Relaxed structures from a DFT study of these cases:
- an O vacancy with Mg in place of Hf beside it near the interface of amorphous HfO2 on amorphous SiO2
- an O vacancy near the interface of amorphous HfO2 on amorphous SiO2

They can include metastable forms and reference structures, such as a clean host or a free molecule. Learned potentials proposed many of the starting structures, and made any amorphous part.

A periodic cell (Hf39MgO149Si35, charge -4), relaxed in r2SCAN:
224
Lattice="11 0 0 0 11 0 0 0 24.3671" pbc="T T T"
O 7.013 3.623 0.051
Si 8.023 2.349 0.197
Hf 3.349 10.79 0.174
Hf 8.117 7.239 0.417
O 1.415 3.167 0.517
O 0.837 8.775 0.568
O 7.025 1.224 0.864
Hf 4.335 7.621 0.895
O 8.864 5.381 1.047
O 9.38 2.699 1.05
Hf 10.686 4.518 1.095
O 1.646 0.333 1.155
O 6.219 8.047 1.217
O 9.092 8.849 1.339
Hf 7.28 10.101 1.433
Hf 10.803 10.447 1.424
O 3.976 0.94 1.821
O 3.464 9.295 1.857
O 8.989 0.196 2.011
Hf 2.202 2.067 2.145
O 0.667 5.859 2.248
O 4.18 3.406 2.53
O 3.478 6.703 2.465
Hf 5.687 1.999 2.689
O 0.155 1.339 2.884
O 7.399 3.064 2.885
O 5.837 10.809 2.906
Hf 8.021 5.241 3.03
O 0.207 9.128 2.975
Hf 9.197 1.935 3.136
O 9.808 4.171 3.214
Hf 1.62 7.622 3.212
Hf 9.282 8.226 3.319
O 7.528 9.128 3.252
O 1.446 3.428 3.405
Hf 3.769 10.452 3.487
Hf 4.086 5.117 3.692
O 6.06 5.475 3.654
O 2.536 0.965 3.943
Hf 0.373 4.994 4.334
O 8.149 0.621 4.371
O 10.927 7.103 4.385
O 2.788 8.747 4.44
O 8.361 6.632 4.499
O 5.332 1.692 4.592
O 2.2 5.965 4.572
Hf 6.701 10.046 4.842
Hf 1.101 1.952 5.028
O 10.007 2.314 5.156
O 4.707 10.164 5.217
O 3.861 3.854 5.288
O 9.178 9.092 5.323
O 6.15 8.144 5.459
O 4.497 6.259 5.563
O 0.278 0.127 5.694
O 7.598 4.37 5.681
O 1.268 3.858 5.811
Hf 6.596 6.145 5.752
O 10.182 5.29 6.033
Hf 9.189 0.281 6.075
Hf 9.784 7.324 6.172
Hf 4.165 8.347 6.152
Hf 4.433 2.155 6.316
O 2.398 1.608 6.625
Hf 9.131 3.592 6.63
Hf 2.766 5.128 6.568
O 7.291 10.626 6.682
O 8.069 6.823 7.123
O 0.448 8.043 7.107
O 8.414 1.79 7.167
Hf 0.831 10.082 7.271
O 2.766 9.659 7.402
O 4.882 0.522 7.526
O 5.895 2.841 7.491
O 3.21 6.966 7.482
O 9.799 10.275 7.778
O 3.432 3.678 7.901
O 5.095 8.709 7.917
O 0.016 3.06 8.018
O 1.26 5.504 8
O 5.853 5.775 8.045
Hf 6.762 0.997 8.215
Hf 1.887 2.246 8.549
O 8.796 4.212 8.546
O 0.85 0.482 8.716
Hf 1.674 7.409 8.757
Hf 7.777 6.005 8.968
Hf 4.041 10.348 9.016
Hf 5.141 3.918 9.239
Hf 10.844 4.628 9.255
O 9.769 6.468 9.308
Hf 4.909 7.311 9.339
O 3.332 1.252 9.452
O 0.437 8.926 9.585
O 6.13 10.439 9.554
O 8.477 1.085 9.652
O 3.195 8.405 9.69
O 6.938 7.568 9.844
Hf 10.089 10.808 9.751
O 6.114 2.221 9.909
O 3.915 5.65 10.013
O 6.852 4.64 10.241
O 1.392 3.524 10.281
O 1.091 6.249 10.445
Hf 7.986 2.91 10.557
O 9.079 9.248 10.679
O 9.869 3.701 10.915
Hf 10.445 7.647 10.881
Hf 7.06 9.377 10.959
O 10.819 0.867 11.211
O 3.865 10.582 11.21
O 5.149 8.346 11.301
Mg 4.088 1.667 11.365
Hf 2.695 4.885 11.402
Hf 0.281 2.594 11.928
O 9.027 6.635 11.982
Si 4.176 9.346 12.162
O 7.244 10.886 12.168
O 2.34 2.05 12.315
O 7.813 2.414 12.413
O 0.387 7.923 12.575
O 5.305 1.633 12.87
Si 6.818 1.232 12.984
O 0.973 4.373 13.004
O 3.548 5.784 12.98
O 7.27 8.227 13.004
O 2.945 8.69 13.013
Si 8.422 7.107 13.368
O 5.171 9.753 13.429
Si 1.926 1.513 13.796
O 0.359 1.888 13.827
O 2.148 10.94 13.99
Si 0.082 7.678 14.119
Si 6.139 8.688 14.127
O 9.633 4.189 14.318
O 7.732 5.939 14.26
Si 4.343 6.022 14.341
O 9.48 7.888 14.335
Si 2.356 9.406 14.346
Si 0.231 4.628 14.428
O 5.35 7.312 14.405
O 7.324 0.949 14.54
O 5.125 4.629 14.652
O 0.413 6.213 14.694
O 2.812 2.274 14.91
O 0.99 8.753 14.914
Si 8.414 4.806 15.197
O 6.998 9.402 15.314
O 3.399 9.306 15.594
O 3.462 6.284 15.713
Si 7.575 10.905 15.704
O 7.243 3.86 15.847
O 0.698 3.954 15.834
Si 5.619 3.945 16.024
O 9.124 10.977 16.246
Si 3.38 2.058 16.39
O 4.937 2.507 16.367
O 9.177 5.479 16.457
O 3.075 0.556 16.885
O 0.25 1.489 16.857
O 6.751 0.322 17.034
Si 3.329 9.985 17.049
Si 0.859 2.996 17.109
Si 4.184 6.26 17.166
O 5.063 4.885 17.256
Si 9.94 0.714 17.44
O 2.458 2.944 17.401
O 5.293 7.423 17.395
O 4.704 9.891 17.825
Si 8.925 5.778 18.009
O 2.308 9.15 17.991
O 9.091 1.874 18.232
O 7.606 6.634 18.157
Si 6.13 10.444 18.211
O 3.069 6.56 18.306
O 0.112 3.526 18.461
O 10.173 6.603 18.581
Si 6.412 7.586 18.553
O 6.982 9.104 18.554
O 10.329 10.632 18.591
O 8.669 4.405 18.816
Si 2.571 7.936 19.047
Si 9.647 3.156 19.072
O 5.971 0.364 19.505
O 1.2 7.636 19.779
O 5.87 7.136 20.009
Si 10.658 7.273 19.965
Si 9.875 10.261 20.113
O 3.635 8.413 20.182
O 9.854 8.653 20.258
O 8.399 10.831 20.405
Si 7.003 0.57 20.716
O 9.659 2.899 20.676
O 7.188 2.158 20.846
Si 4.714 7.571 21.07
O 10.458 6.209 21.158
O 10.884 10.95 21.164
O 3.93 6.282 21.641
Si 8.366 2.905 21.671
O 6.338 10.954 22.028
O 7.862 4.385 22.054
O 5.428 8.497 22.195
Si 0.42 0.34 22.647
O 0.989 1.874 22.569
O 5.262 4.29 22.629
O 1.056 7.522 22.624
O 2.675 4.068 22.69
Si 10.731 6.527 22.748
Si 3.902 5.153 22.837
O 1.71 10.277 22.896
O 8.58 2.056 23.036
Si 6.181 9.693 23.015
Si 6.727 4.675 23.208
Si 2.099 2.728 23.425
O 9.505 7.313 23.36
O 0.038 5.212 23.63
Si 1.601 8.704 23.55
O 3.27 1.655 23.736
O 6.762 6.184 23.681
O 3.207 8.644 23.81
O 7.541 9.308 23.767
O 10.434 0.037 23.852
O 3.895 5.944 24.228
O 5.294 10.241 24.271

A periodic cell (Hf39MgO149Si35, charge -3, net moment 1 μB), relaxed in r2SCAN:
224
Lattice="11 0 0 0 11 0 0 0 24.3671" pbc="T T T"
O 7.028 3.679 0.041
Si 7.985 2.362 0.186
Hf 8.061 7.316 0.208
Hf 3.336 10.788 0.201
O 0.783 8.783 0.54
O 1.29 3.227 0.55
O 7.004 1.247 0.893
Hf 4.32 7.62 0.912
O 9.305 2.774 1.063
O 1.644 0.322 1.177
Hf 10.584 4.593 1.174
O 6.245 7.982 1.21
O 9.038 8.705 1.399
Hf 10.833 10.445 1.396
O 8.741 5.769 1.469
Hf 7.266 10.07 1.486
O 3.981 0.908 1.841
O 3.461 9.3 1.863
O 8.994 0.141 1.969
Hf 2.228 2.103 2.117
O 0.646 5.868 2.249
O 4.168 3.384 2.509
O 3.456 6.703 2.468
Hf 5.653 1.956 2.687
O 0.154 1.359 2.858
O 5.84 10.783 2.911
O 7.378 3.007 2.957
O 0.219 9.17 2.994
Hf 9.235 1.877 3.131
O 9.838 4.073 3.238
Hf 7.939 4.967 3.301
Hf 1.638 7.612 3.253
O 7.531 9.104 3.285
O 1.526 3.451 3.41
Hf 9.367 8.314 3.434
Hf 3.742 10.446 3.521
Hf 4.045 5.092 3.702
O 6.005 5.489 3.652
O 2.525 0.975 3.921
Hf 0.414 5.013 4.309
O 8.177 0.58 4.354
O 8.383 6.682 4.372
O 10.943 7.129 4.403
O 2.79 8.774 4.467
O 5.318 1.668 4.592
O 2.237 5.976 4.602
Hf 6.698 10.064 4.862
Hf 1.116 1.984 5.024
O 10.001 2.266 5.171
O 4.711 10.168 5.235
O 3.879 3.861 5.297
O 9.238 9.123 5.327
O 7.706 4.417 5.457
O 6.169 8.151 5.477
O 4.5 6.284 5.584
O 0.301 0.136 5.695
O 1.289 3.865 5.822
Hf 6.571 6.195 5.779
O 10.197 5.301 6.019
Hf 9.21 0.305 6.088
Hf 9.846 7.309 6.204
Hf 4.155 8.364 6.184
Hf 4.438 2.164 6.331
O 2.408 1.617 6.627
Hf 9.175 3.595 6.62
Hf 2.765 5.145 6.586
O 7.307 10.639 6.686
O 8.089 6.809 7.086
O 0.479 8.067 7.116
O 8.401 1.822 7.153
Hf 0.852 10.114 7.282
O 2.785 9.677 7.406
O 4.897 0.545 7.535
O 5.917 2.875 7.473
O 3.224 6.977 7.516
O 9.812 10.294 7.778
O 3.443 3.686 7.905
O 5.106 8.731 7.925
O 10.995 3.084 7.982
O 1.258 5.523 7.998
O 5.879 5.796 8.005
Hf 6.773 1.018 8.222
O 8.789 4.245 8.496
Hf 1.89 2.265 8.552
O 0.848 0.512 8.724
Hf 1.677 7.426 8.783
Hf 7.784 6.031 8.966
Hf 4.058 10.366 9.031
Hf 5.145 3.933 9.238
Hf 10.838 4.645 9.243
O 9.78 6.495 9.275
Hf 4.906 7.327 9.343
O 3.332 1.268 9.446
O 8.482 1.11 9.646
O 0.442 8.945 9.596
O 6.141 10.461 9.559
O 3.2 8.427 9.699
O 6.938 7.593 9.823
Hf 10.091 10.823 9.761
O 6.112 2.238 9.902
O 3.925 5.658 10.014
O 6.862 4.66 10.224
O 1.381 3.536 10.265
O 1.088 6.255 10.444
Hf 7.98 2.921 10.573
O 9.079 9.263 10.681
O 9.859 3.72 10.894
Hf 10.437 7.658 10.882
Hf 7.061 9.389 10.969
O 10.807 0.886 11.218
O 3.875 10.598 11.208
O 5.15 8.356 11.29
Mg 4.084 1.681 11.372
Hf 2.695 4.893 11.409
Hf 0.272 2.615 11.93
O 8.999 6.638 11.939
Si 4.173 9.353 12.156
O 7.249 10.902 12.17
O 2.329 2.063 12.303
O 7.809 2.428 12.424
O 0.381 7.885 12.572
O 5.304 1.643 12.871
Si 6.816 1.24 12.996
O 0.979 4.385 13.005
O 3.552 5.785 12.982
O 7.266 8.227 12.994
O 2.932 8.695 12.986
Si 8.406 7.089 13.341
O 5.17 9.751 13.422
Si 1.919 1.515 13.785
O 0.355 1.902 13.822
O 2.133 10.94 13.962
Si 0.074 7.658 14.121
Si 6.139 8.687 14.125
O 7.718 5.907 14.212
O 9.646 4.191 14.312
Si 4.352 6.016 14.344
O 9.468 7.848 14.317
Si 2.335 9.405 14.321
Si 0.243 4.624 14.44
O 5.354 7.309 14.401
O 7.32 0.952 14.548
O 5.131 4.619 14.643
O 0.43 6.208 14.717
O 2.814 2.261 14.898
O 0.965 8.762 14.892
Si 8.408 4.798 15.173
O 7 9.402 15.307
O 3.38 9.288 15.563
O 3.484 6.272 15.724
Si 7.586 10.9 15.703
O 7.253 3.837 15.824
O 0.699 3.938 15.845
Si 5.63 3.918 16.006
O 9.142 10.963 16.225
O 4.957 2.474 16.334
Si 3.398 2.035 16.371
O 9.141 5.504 16.433
O 0.275 1.46 16.849
O 3.099 0.535 16.871
Si 3.34 9.961 17.02
O 6.784 0.307 17.051
Si 0.885 2.967 17.108
Si 4.217 6.228 17.171
O 5.074 4.84 17.252
Si 9.96 0.689 17.425
O 2.485 2.922 17.388
O 5.353 7.364 17.4
O 4.733 9.835 17.758
Si 8.957 5.755 18
O 2.327 9.136 17.98
O 9.115 1.843 18.227
Si 6.139 10.401 18.194
O 3.113 6.551 18.317
O 7.658 6.611 18.263
O 0.154 3.478 18.476
O 10.234 6.567 18.538
Si 6.441 7.555 18.58
O 7.001 9.075 18.555
O 10.332 10.602 18.58
O 8.718 4.373 18.793
Si 2.598 7.929 19.038
Si 9.68 3.119 19.065
O 5.945 0.29 19.51
O 1.234 7.618 19.78
Si 10.691 7.246 19.923
O 5.873 7.13 20.037
Si 9.878 10.228 20.098
O 3.646 8.422 20.186
O 9.882 8.618 20.236
O 8.393 10.77 20.413
Si 6.997 0.52 20.697
O 9.667 2.86 20.675
O 7.193 2.107 20.804
O 10.486 6.173 21.118
Si 4.708 7.571 21.077
O 10.878 10.935 21.156
Si 8.355 2.858 21.638
O 3.915 6.289 21.661
O 7.819 4.335 21.989
O 6.332 10.961 22.042
O 5.412 8.496 22.219
Si 0.414 0.344 22.631
O 0.979 1.881 22.578
O 5.211 4.255 22.625
O 1.036 7.5 22.639
O 2.609 4.11 22.742
Si 10.683 6.547 22.697
Si 3.874 5.157 22.848
O 1.709 10.282 22.895
O 8.539 2.042 23.035
Si 6.156 9.704 23.019
Si 6.695 4.644 23.136
O 9.431 7.4 23.184
Si 2.019 2.775 23.48
O 6.784 6.172 23.541
Si 1.582 8.705 23.541
O 10.826 5.277 23.683
O 10.429 0.046 23.842
O 3.181 8.636 23.831
O 7.525 9.307 23.769
O 3.194 1.737 23.896
O 3.927 5.947 24.243
O 5.288 10.224 24.296

A periodic cell (Hf39MgO149Si35, charge -2), relaxed in r2SCAN:
224
Lattice="11 0 0 0 11 0 0 0 24.3671" pbc="T T T"
O 7.021 3.69 0.058
Si 7.977 2.37 0.189
Hf 8.05 7.329 0.194
Hf 3.327 10.783 0.199
O 1.248 3.241 0.557
O 0.788 8.763 0.56
O 6.992 1.258 0.901
Hf 4.326 7.621 0.903
O 9.295 2.791 1.072
O 1.643 0.296 1.192
Hf 10.59 4.598 1.171
O 6.247 7.99 1.224
O 9.041 8.708 1.405
Hf 10.818 10.44 1.4
O 8.73 5.804 1.505
Hf 7.256 10.075 1.486
O 3.974 0.899 1.853
O 3.439 9.289 1.877
O 8.977 0.146 1.964
Hf 2.206 2.085 2.1
O 0.661 5.846 2.275
O 4.151 3.385 2.508
O 3.458 6.71 2.463
Hf 5.641 1.958 2.682
O 0.138 1.32 2.831
O 5.838 10.779 2.913
O 7.374 2.997 2.979
O 0.217 9.147 2.99
Hf 9.234 1.869 3.127
O 9.83 4.094 3.227
Hf 1.655 7.642 3.236
Hf 7.917 4.96 3.3
O 7.54 9.11 3.295
O 1.472 3.41 3.415
Hf 9.353 8.28 3.419
Hf 3.747 10.451 3.515
Hf 4.034 5.093 3.69
O 5.998 5.49 3.663
O 2.514 0.969 3.916
Hf 0.402 4.979 4.337
O 8.403 6.67 4.334
O 8.191 0.571 4.361
O 10.955 7.112 4.397
O 2.77 8.76 4.469
O 5.303 1.656 4.585
O 2.207 5.97 4.567
Hf 6.693 10.058 4.867
Hf 1.137 1.95 5.053
O 10.033 2.29 5.153
O 4.706 10.153 5.229
O 3.877 3.862 5.287
O 9.283 9.094 5.3
O 7.715 4.432 5.452
O 6.168 8.136 5.48
O 4.471 6.283 5.579
O 0.309 0.128 5.718
O 1.29 3.871 5.812
Hf 6.547 6.185 5.812
O 10.207 5.308 6.017
Hf 9.22 0.293 6.092
Hf 9.865 7.306 6.225
Hf 4.148 8.365 6.199
Hf 4.448 2.166 6.336
O 2.417 1.623 6.636
Hf 9.18 3.587 6.63
Hf 2.782 5.141 6.596
O 7.322 10.623 6.682
O 8.41 1.816 7.136
O 8.098 6.824 7.071
O 0.499 8.047 7.117
Hf 0.853 10.097 7.314
O 2.792 9.678 7.401
O 4.908 0.544 7.527
O 5.93 2.877 7.466
O 3.237 6.968 7.529
O 9.807 10.278 7.779
O 3.453 3.687 7.898
O 5.111 8.729 7.925
O 10.996 3.087 7.962
O 1.269 5.513 7.986
O 5.897 5.8 7.969
Hf 6.779 1.018 8.226
O 8.791 4.251 8.489
Hf 1.895 2.265 8.577
O 0.844 0.52 8.728
Hf 1.688 7.41 8.798
Hf 7.796 6.044 8.961
Hf 4.073 10.363 9.035
Hf 5.151 3.931 9.243
Hf 10.842 4.643 9.239
O 9.798 6.505 9.237
O 3.344 1.265 9.44
Hf 4.907 7.325 9.352
O 8.49 1.128 9.636
O 0.455 8.945 9.573
O 6.151 10.464 9.555
O 3.206 8.428 9.697
O 6.943 7.599 9.81
Hf 10.084 10.838 9.768
O 6.119 2.24 9.897
O 3.931 5.653 10.011
O 6.863 4.672 10.21
O 1.378 3.532 10.258
O 1.089 6.243 10.438
Hf 7.981 2.931 10.58
O 9.086 9.269 10.675
O 9.86 3.728 10.885
Hf 10.437 7.664 10.872
Hf 7.067 9.39 10.979
O 10.81 0.894 11.218
O 3.881 10.595 11.201
O 5.153 8.356 11.278
Mg 4.085 1.673 11.38
Hf 2.7 4.881 11.422
Hf 0.267 2.624 11.947
O 8.99 6.642 11.901
Si 4.178 9.351 12.155
O 7.264 10.914 12.155
O 2.332 2.088 12.301
O 7.818 2.436 12.426
O 0.386 7.873 12.554
O 5.314 1.644 12.862
Si 6.825 1.242 12.998
O 0.983 4.39 13.006
O 3.559 5.782 12.979
O 7.268 8.225 12.979
O 2.937 8.694 12.981
Si 8.406 7.079 13.317
O 5.184 9.749 13.409
Si 1.93 1.523 13.785
O 0.362 1.897 13.823
O 2.158 10.948 13.937
Si 0.08 7.66 14.108
Si 6.147 8.684 14.122
O 7.718 5.894 14.179
O 9.656 4.201 14.31
Si 4.358 6.014 14.347
O 9.472 7.836 14.288
Si 2.339 9.414 14.314
Si 0.252 4.634 14.448
O 5.361 7.308 14.393
O 7.33 0.946 14.543
O 5.133 4.616 14.641
O 0.447 6.218 14.716
O 2.821 2.269 14.899
O 0.957 8.782 14.867
Si 8.408 4.801 15.163
O 7.012 9.398 15.299
O 3.376 9.29 15.559
O 3.492 6.276 15.725
Si 7.592 10.897 15.704
O 7.258 3.836 15.813
O 0.703 3.943 15.85
Si 5.634 3.916 16.006
O 9.145 10.961 16.229
O 4.962 2.472 16.334
Si 3.403 2.037 16.374
O 9.123 5.529 16.42
O 0.275 1.463 16.85
O 3.098 0.535 16.865
O 6.778 0.304 17.044
Si 3.337 9.961 17.019
Si 0.888 2.968 17.113
Si 4.226 6.229 17.174
O 5.081 4.84 17.25
Si 9.963 0.689 17.428
O 2.488 2.923 17.39
O 5.366 7.361 17.402
O 4.73 9.832 17.758
Si 8.958 5.759 17.994
O 2.324 9.135 17.979
O 9.115 1.839 18.234
Si 6.136 10.402 18.191
O 3.122 6.554 18.321
O 7.672 6.62 18.292
O 0.157 3.476 18.482
O 10.246 6.556 18.53
Si 6.447 7.56 18.588
O 7.001 9.082 18.56
O 10.334 10.604 18.586
O 8.719 4.371 18.776
Si 2.598 7.93 19.038
Si 9.68 3.12 19.064
O 5.946 0.295 19.506
O 1.237 7.614 19.785
Si 10.693 7.243 19.913
O 5.871 7.139 20.047
Si 9.875 10.223 20.098
O 3.64 8.427 20.194
O 9.88 8.613 20.231
O 8.393 10.77 20.426
Si 6.993 0.519 20.695
O 9.659 2.871 20.678
O 7.185 2.106 20.815
O 10.48 6.175 21.118
Si 4.703 7.574 21.08
O 10.876 10.922 21.166
Si 8.348 2.862 21.639
O 3.91 6.292 21.669
O 7.807 4.338 22
O 6.321 10.96 22.042
O 5.402 8.491 22.238
Si 0.406 0.34 22.634
O 0.973 1.879 22.588
O 5.196 4.252 22.641
O 1.028 7.499 22.648
Si 10.662 6.566 22.688
O 2.59 4.12 22.758
Si 3.864 5.161 22.852
O 1.706 10.284 22.917
O 8.535 2.052 23.043
Si 6.145 9.707 23.019
Si 6.683 4.643 23.143
O 9.415 7.428 23.17
Si 1.995 2.788 23.49
O 6.773 6.172 23.557
Si 1.577 8.7 23.551
O 10.776 5.306 23.704
O 3.177 8.639 23.839
O 7.516 9.316 23.78
O 10.428 0.042 23.852
O 3.159 1.763 23.963
O 3.918 5.949 24.251
O 5.28 10.225 24.306

A periodic cell (Hf39MgO149Si35), relaxed in r2SCAN:
224
Lattice="11 0 0 0 11 0 0 0 24.3671" pbc="T T T"
O 7.011 3.607 0.139
Hf 8.008 7.341 0.118
Si 7.999 2.296 0.196
Hf 3.195 10.703 0.34
O 0.701 8.573 0.464
O 1.102 3.242 0.565
O 7.048 1.148 0.948
Hf 4.296 7.575 0.949
O 9.317 2.747 1.063
Hf 10.583 4.675 1.122
Hf 10.744 10.175 1.238
O 8.694 5.717 1.291
O 6.215 8.043 1.287
O 1.452 0.235 1.361
O 8.994 8.638 1.476
Hf 7.297 10.018 1.573
O 3.907 0.796 1.937
O 9.139 0.138 2.04
O 3.318 9.233 1.999
Hf 2.225 2.15 2.089
O 0.511 6.011 2.316
O 4.28 3.237 2.361
O 3.382 6.696 2.493
Hf 5.692 1.839 2.648
O 7.41 2.889 2.944
O 5.78 10.688 2.941
Hf 7.782 4.898 2.968
O 0.212 9.088 3.007
O 0.34 1.825 3.12
Hf 9.312 1.901 3.127
O 1.936 3.895 3.124
O 9.794 4.15 3.182
Hf 1.68 7.664 3.325
O 5.871 5.439 3.387
O 7.636 9.243 3.446
Hf 3.817 4.888 3.474
Hf 9.381 8.274 3.596
Hf 3.69 10.457 3.625
O 2.613 1.113 4.024
O 8.214 6.624 4.007
Hf 0.361 5.033 4.285
O 8.252 0.607 4.419
O 5.46 1.562 4.631
O 2.2 6.021 4.618
O 10.941 7.106 4.594
O 2.781 8.772 4.638
Hf 6.649 10.241 4.91
Hf 1.095 1.93 5.114
O 9.979 2.339 5.218
O 3.963 3.854 5.219
O 7.48 4.406 5.212
Hf 6.582 6.295 5.375
O 4.625 10.247 5.412
O 6.131 8.284 5.451
O 9.287 8.944 5.536
O 4.53 6.347 5.616
O 0.325 0.129 5.68
O 1.338 3.846 5.658
O 10.085 5.219 5.938
Hf 9.272 0.311 6.159
Hf 4.459 2.161 6.28
Hf 4.221 8.334 6.269
Hf 8.862 3.671 6.389
Hf 2.836 5.195 6.483
Hf 9.967 7.247 6.536
O 7.364 10.65 6.744
O 2.435 1.426 6.755
O 7.946 6.649 6.899
O 0.553 8.427 7.104
O 8.475 1.849 7.18
O 5.967 2.838 7.424
Hf 1.105 10.431 7.394
O 1.092 5.801 7.595
O 3.483 3.723 7.746
O 3.36 6.853 7.697
O 4.827 0.642 7.806
O 2.829 9.437 7.857
O 10.141 10.643 7.92
O 0.359 3.039 8.014
O 5.107 8.593 8.132
Hf 6.934 1.059 8.29
O 8.913 4.323 8.308
O 5.78 5.644 8.259
Hf 1.661 7.537 8.62
Hf 2.142 2.386 8.721
O 9.745 6.825 8.801
Hf 7.732 6.008 8.91
Hf 10.875 4.666 8.969
O 1.317 0.559 9.096
Hf 4.406 10.242 9.082
Hf 5.213 3.774 9.255
Hf 4.824 7.029 9.502
O 6.409 10.416 9.473
O 8.651 1.099 9.648
O 0.537 9.012 9.729
O 6.36 2.194 9.891
O 3.792 2.406 9.903
O 6.861 7.498 9.891
Hf 10.324 10.916 9.953
O 0.8 6.223 10.092
O 1.534 3.792 10.232
O 7.037 4.542 10.175
O 2.933 7.473 10.266
O 4.12 5.229 10.416
Hf 8.183 2.877 10.622
O 9.978 3.877 10.719
Hf 10.405 7.632 10.721
O 9.183 9.334 10.713
Hf 7.176 9.348 10.957
O 5.014 8.614 11.05
O 3.914 10.785 11.067
O 10.735 1.16 11.385
Hf 2.374 5.821 11.499
O 8.847 6.563 11.507
Mg 4.066 1.672 11.684
Hf 0.486 2.934 11.778
Si 4.157 9.546 12.106
O 7.237 10.882 12.147
O 0.692 7.258 12.319
O 2.283 1.939 12.413
O 7.926 2.412 12.448
O 7.208 8.126 12.819
O 2.76 9.195 12.826
O 1.081 4.6 12.877
Si 6.935 1.238 13.03
O 5.428 1.694 12.96
Si 8.359 6.935 12.992
O 3.433 6.301 13.123
O 5.192 9.703 13.365
O 9.587 7.669 13.746
Si 1.739 1.595 13.908
O 0.416 2.563 13.93
O 7.7 5.791 13.894
Si 0.179 7.313 13.885
O 1.341 0.046 14.054
Si 6.235 8.69 14.071
Si 2.034 9.605 14.23
O 9.615 4.164 14.366
O 7.481 0.943 14.543
Si 0.268 4.339 14.462
Si 4.303 6.214 14.473
O 5.463 7.373 14.55
O 4.929 4.712 14.61
O 0.888 8.558 14.603
O 0.396 5.993 14.734
O 2.817 1.995 15.006
Si 8.341 4.852 15.07
O 7.24 9.394 15.12
O 3.113 9.617 15.421
Si 7.828 10.854 15.645
O 7.16 3.9 15.662
Si 5.555 3.945 15.911
O 3.503 6.466 15.876
O 0.685 3.943 16.014
O 9.401 10.934 16.09
O 4.997 2.455 16.234
O 8.839 5.778 16.307
Si 3.473 1.981 16.481
O 0.453 1.411 16.892
Si 3.455 9.974 16.952
O 7.116 0.166 17.059
O 3.278 0.552 17.189
Si 0.985 2.941 17.229
O 5.025 4.782 17.217
O 5.013 9.734 17.193
Si 4.214 6.185 17.312
Si 10.111 0.624 17.387
O 2.596 2.965 17.423
O 5.379 7.243 17.661
Si 8.942 5.756 17.912
O 2.615 9.054 17.973
Si 6.246 10.269 18.051
O 9.229 1.747 18.181
O 10.267 6.534 18.409
O 8.842 4.262 18.49
O 3.105 6.435 18.469
O 10.392 10.499 18.53
O 0.275 3.339 18.64
O 7.707 6.476 18.597
O 7.02 8.967 18.627
Si 6.49 7.451 18.8
Si 9.723 3.044 19.025
Si 2.644 7.878 19.089
O 5.901 0.17 19.346
O 1.183 7.722 19.689
Si 10.665 7.234 19.807
Si 9.854 10.169 20.029
O 9.796 8.56 20.169
O 5.917 7.111 20.276
O 3.634 8.342 20.307
O 8.386 10.777 20.322
Si 6.922 0.412 20.575
O 9.517 2.853 20.635
O 7.058 2 20.8
O 10.462 6.161 21.02
O 10.871 10.844 21.113
Si 4.676 7.499 21.227
Si 8.221 2.777 21.607
O 3.871 6.207 21.778
O 6.261 10.776 21.897
O 7.687 4.244 22.027
O 5.318 8.379 22.449
O 1.012 7.493 22.509
Si 0.37 0.264 22.584
O 0.937 1.803 22.596
Si 10.64 6.561 22.587
O 2.536 4.048 22.825
O 5.13 4.148 22.783
O 8.461 1.98 23.026
Si 3.811 5.078 22.953
O 1.681 10.235 22.953
O 9.379 7.409 23.106
Si 6.051 9.702 23.054
Si 6.627 4.558 23.221
Si 1.876 2.747 23.543
Si 1.559 8.619 23.491
O 10.807 5.34 23.645
O 6.715 6.095 23.637
O 7.436 9.353 23.845
O 10.355 10.924 23.767
O 3.118 8.574 23.93
O 2.979 1.752 24.216
O 5.132 10.312 24.251
O 3.871 5.875 24.357
